Task: estimate the r2SCAN meta-GGA result for a (102) slab of orthorhombic Y2CrNiSi4 in Pmmn.
Answer: surface energy 1.59 J/m2

Task: estimate the r2SCAN meta-GGA result for a (010) slab of monoclinic Rb6As2TeSe3S4 in Cm.
Answer: surface energy 0.25 J/m2